Computed values

When an O atom (bonded to 2 In and 1 Ga; 3.27 Å from the defect) at interstitial H (charge -1; as H on metal; nearest metals Zn at 1.7 Å, Zn at 1.8 Å, Ga at 3.3 Å, In at 3.5 Å and In at 3.6 Å) in InGaZnO4 in a low-density amorphous state at 5.24 g/cm³ is calculated with r2SCAN meta-GGA (remark: such values missed their lab check; a learned potential made the glass; usually not the lowest form at this charge; includes a lasting rearrangement of the glass), the nuclear quadrupole coupling constant C_Q of ¹⁷O is 5.79 MHz and the electric-field-gradient (EFG) asymmetry η is 0.82.
When the Ru vacancy on Ru/Si-terminated Pnma Ru2Si(010) (unreconstructed) is calculated with DFT (PBEsol) (remark: not checked against measurements; this ideal face wouldn't be stable in equilibrium), the effective formation energy, measured from the perfectly stoichiometric bulk crystal at 300 °C is 0.86 eV.
When the reaction SiH2(g) → SiH2* (addition to dangling bonds; the Si atom bridges the two sites) at two neighbouring atoms of a step's edge (bare Si and bare Si) on otherwise H-covered Si(001)-2×1 with unrebonded SB steps (4.73 nm² cell) is calculated with RPBE//r2SCAN+rVV10 (remark: r2SCAN+rVV10 missed its lab check on barriers; a barrierless path may exist; a spin crossing wasn't calculated), the reverse activation energy is 1.32 eV.
When Mo(NH3)F5* → MoF5* + NH3* on the Mo/N-terminated β-Mo2N(001) surface is calculated with harmonic transition-state theory on optB88-vdW//rev-vdW-DF2 (remark: the same calculation in rev-vdW-DF2 missed its lab check on barriers; the program warned about an electronic state; a lower minimum than the products' lies just after the saddle), the log10(k_rev/s⁻¹) at 300 °C, per site at unit coverages is -1.1.
When the reaction C2H5O* + H2 → EtOH + H* at a full inhibitor layer of ethanol (bound by EtOH → C2H5O* + ½ H2; 5.7 per nm²) on bare (0001) face of ruthenium (simulation cell cross-section 1.57 nm²) is calculated with rev-vdW-DF2//r2SCAN+rVV10 (remark: r2SCAN+rVV10 missed its lab check on layers' densities and losses; a barrierless path may exist; a higher saddle may lie on the way), the transition-state level, with the zero of energy at the separated reactants is 0.13 eV and the largest barrier from a minimum on the path itself is 1.09 eV.
When the gas-phase dissociation GaCpMe⁺ → GaMe + Cp⁺ is calculated with ωB97M-V//ωB97X-D3(BJ) (remark: not checked against measurements), the energy of dissociation at 0 K is 4.16 eV.
When a Zn atom (with a share of the trapped electrons; neighbours O at 1.95 and 1.96 Å; H at 2.00 Å; nearest metal Zn at 2.46 Å; 1.44 Å from the defect) at an O vacancy holding one H (charge -1; as H on metal; the missing O was bonded to 4 Zn; nearest metals Zn at 1.4 Å, Zn at 1.6 Å, Zn at 1.8 Å, Zn at 2.2 Å and Zn at 3.6 Å) in amorphous Ga-Zn mixed oxide with a molar Ga-to-Zn ratio of 1:5 is calculated with r2SCAN meta-GGA (remark: a learned potential made the glass; metals trap two of the electrons, and in HSE06 such forms are almost never as stable as charge +1), the excess s-electron population in the atomic sphere over that of the same atom in the absence of the defect is 0.10.
We ran r2SCAN meta-GGA on AlN (wurtzite), La content 8.33% of cation sites (uniform switching path through layered-hexagonal, (0001) film, ε_biax = +2%, one quasirandom Al44La4N48 cell) (remark: the same calculation in r2SCAN+rVV10 missed its lab check; real films switch at far lower fields) and found that its intrinsic Ec from the steepest slope of the path (forward) is 28.2 MV/cm and its backward-switching intrinsic Ec, from the steepest gradient of the energy–polarization path is 27.7 MV/cm.
When Ru on Ni's site in NiAl (space group Pm-3m) is calculated with r2SCAN meta-GGA (remark: not checked against measurements), the dissolution energy of Ru with elemental bulk Ru and Ni as reference states is -0.09 eV.
When the surface reaction cyclo[CCCH2CH2CHCHCH2CH](ads) → cyclo[CCCH2CHCHCHCH2CH](ads) + H(ads) on Rh(211) is calculated with optB88-vdW//rev-vdW-DF2 (remark: the same calculation in rev-vdW-DF2 missed its lab check), the activation barrier relative to the adsorbed reactant is 0.73 eV.
When the first intermediate in the aqueous cleavage of the Si-O bond of SiF3-OSi(OH)3 (a cluster model of SiO2) by water (3 further explicit waters, in pure water, associative path; at this point: adduct) is calculated with B3LYP-D4/C-PCM, the Si–O distance to the leaving group is 1.627 angstrom.
When NMe3 adsorbed on amorphous Si2N2O with 1.7 NH2, 3.4 OH and 3.4 NH per nm² (intact molecule, surface coverage 0.85 nm^-2) is calculated with HSE06-D3//r2SCAN+rVV10 (remark: not checked against measurements; one small patch, and a learned potential made the glass; the surface is metastable, as it has a lower form), the E_ads (negative for stable adsorption) is -0.64 eV.
We ran r2SCAN meta-GGA on the carbon-carbon pair (C_{Al}–C_{O}) in alpha-alumina (charge -1, C1 symmetry, atom: one of the defect's two C, with 1 C and 2 O as neighbours) and found that its on-site force constant along the stiffest axis (all other atoms fixed) is 65.8 eV/Å², its second-largest eigenvalue of the single-atom Hessian (all other atoms frozen) is 25.7 eV/Å² and its on-site IFC (softest axis, other atoms fixed) is 19.9 eV/Å².
When a copper-for-germanium substitution (Cu_{Ge}) in rutile germanium dioxide (most favourable atomic arrangement for each defect charge) is calculated with r2SCAN meta-GGA (remark: the supercell may bias an open shell's anisotropy; not checked against measurements), the lowest diagonal component of the elastic dipole tensor in its principal axes, for charge state -2 and a Fermi level at the valence band edge (positive if it swells the crystal) is 5.5 eV, the middle principal elastic dipole moment at charge -2, Fermi level at VBM (sign convention: positive expands the crystal) is 11.5 eV and the highest principal component of the elastic dipole tensor, P_max (charge state -2, Fermi level at the valence band maximum, positive for expansion of the host) is 18.4 eV.
When an ordered monolayer of the sulfonic acid C4H10O3S (R-SO3H → RSO3* + ½ H2, R = butyl) on bare Co(0001) (3.17 molecules per nm², 1 per cell) is calculated with rev-vdW-DF2 (remark: this kind of calculation missed its lab check; such changes were mostly too negative), the overlayer-induced change in work function ΔW is -2.11 eV.
When an N atom (in C6H17HfN2; bonded to 2 C and Hf; one of 2 alike) of the adsorbed product of the step O-Hf(NEtMe)3* + H2 → O-HfH(NEtMe)2* + HNEtMe (earlier: Hf(NEtMe)4 binds at O-H and loses NEtMe as HNEtMe) on OH-terminated α-cristobalite SiO2(101) bearing 4.9 single Si–OH groups per square nanometer (0.61 nm⁻² coverage) is calculated with r2SCAN+rVV10 (remark: the product may have lower forms), the d_min(N–C) is 1.45 angstrom, the maximum bond distance r_max(N–C) is 1.46 angstrom, the bonded N–Hf distance is 2.01 angstrom and the z − z(top heavy atom of the adsorbate-free surface) is 2.5 angstrom.
When cleavage along the (111) plane of Mo (molybdenum) (space group Im-3m) (cleaved between atomic layers spaced 0.91 Å apart) is calculated with r2SCAN meta-GGA (remark: not checked against measurements), the work of cleavage into two relaxed (1×1) surfaces is 6.43 J/m², the rigid decohesion energy (sum over both surfaces, no relaxation) is 7.25 J/m², the ideal cleavage strength (rigid separation) is 42.6 GPa, the opening displacement at peak traction is 0.67 angstrom and the ideal work of separation per severed bond (no relaxation) is 0.65 eV.
When the reaction O-H* + Hf(OtBu)4 → O-Hf(OtBu)3* + tBuOH (Hf(OtBu)4 = tetrakis(tert-butoxo)hafnium) at a full inhibitor layer of butanethiol (bound by BuSH + OH* → C4H9S* + H2O; 3.3 per nm²), less one molecule per cell, on amorphous HfO2 film surface with an areal OH density of 6.7/nm² (simulation cell cross-section 1.19 nm²) is calculated with ωB97M-V//r2SCAN+rVV10 (remark: not checked against measurements; an unconfirmed saddle; one patch of a glass that a learned potential made), the transition-state level, with the zero of energy at the separated reactants is -0.99 eV and the ΔE‡ shift of the TS level by the inhibitor (inhibited − uninhibited, best site on each) is 1.13 eV.
When one NH3 molecule in hydrogenated amorphous silicon carbonitride (SiCN:H) with 21% H (modelled as Si46N32C26H28) (at one cell's lowest site, centred 1.89 Å from the nearest atom of the undisturbed glass, closest contact H to H 1.30 Å, at rest) is calculated with r2SCAN+rVV10 (remark: the glass is a bond-switching model; bonds of the glass change; for the intact gas, which may also react with the glass), the harmonic vibrational frequency of the guest's 7th highest mode with the glass atoms frozen is 990 cm^-1, the harmonic vibrational frequency of the guest's 8th highest mode with the glass atoms frozen is 860 cm^-1, the harmonic vibrational frequency of the guest's 9th highest mode with the glass atoms frozen is 620 cm^-1, the harmonic vibrational frequency of the guest's 10th highest mode with the glass atoms frozen is 520 cm^-1, the harmonic vibrational frequency of the guest's 11th highest mode with the glass atoms frozen is 370 cm^-1 and the harmonic vibrational frequency of the guest's 12th highest mode with the glass atoms frozen is 210 cm^-1.
We ran HSE06 hybrid DFT on an O atom (bonded to 1 Ga at 1.92 Å, 2 Zn at 1.99 to 2.17 Å and 1 In at 2.29 Å; 2.4 Å from the defect's centre; 5.0 Å into the amorphous InGaZnO4 from the interface) at an O vacancy (charge +2; 6.4 Å into the amorphous InGaZnO4 from the interface) in a stack of amorphous Al2O3 on amorphous InGaZnO4 (remark: one small model of the interface; includes a wider rearrangement of the stack; atoms move off their sites; the defect has rebonded away from its first site) and found that its O IAO charge (ground state) is -1.03 e.
We ran r2SCAN meta-GGA on interstitial C at the coincidence interface of tetragonal WSi2(110) with Si-terminated 3C-SiC(111) (one solute atom per 0.71 nm², matched at 4:9 surface cells, rotated by 0.2°, SiC strained by -1.7% and -2.5%) (remark: not checked against measurements; an idealized interface, with no sites tried inside the SiC) and found that its free-surface segregation energy from an interstitial site in bulk WSi2 (negative if bound), solute on the WSi2 fracture surface is -4.71 eV.
We ran rev-vdW-DF2 on the surface reaction Al(N(CH3)2)3Cl(ads) → Al(N(CH3)2)3(ads) + Cl(ads) on Al3Sc(111) with mixed Al/Sc termination and found that its length of the breaking Al-Cl bond in the transition state is 2.56 angstrom, its magnitude of the imaginary vibrational wavenumber at the saddle point, slab kept rigid is 79 cm^-1, its net Bader charge on the adsorbate in the activated complex is -1.03 e and its E_ZPE(TS) − E_ZPE(IS) is -0.07 eV.
We ran r2SCAN meta-GGA on a silicon vacancy defect (v_{Si}) in zircon-type hafnium silicate (μ_tot(q = -3) = 1 μB, μ_tot(q = -4) = 0 μB, q = -3 in a metastable atomic configuration) (remark: one charge is never the lowest (negative U); an unsure charge correction; such values missed their lab check) and found that its E_rel (q = -3, from the q = -4 geometry) is 0.68 eV, its Huang–Rhys S of the final charge state -3 after a vertical transition at the geometry of charge state -4 is 17, its 1D effective phonon energy ħΩ, charge -3, -3/-4 CCD is 27 meV, its E_rel (q = -4, from the q = -3 geometry) is 0.73 eV, its Huang–Rhys S of the final charge state -4 after a vertical transition at the geometry of charge state -3 is 18 and its 1D effective phonon energy ħΩ, charge -4, -3/-4 CCD is 28 meV.
When an excess nitrogen atom in a-Ru50Ta50 (average over simulation cells, zero-point energy not included) is calculated with PBEsol on rescaled r2SCAN geometries (remark: not checked against measurements; a learned potential made the glass), the dissolution energy per atom from gaseous N2 at the most stable site is -2.09 eV.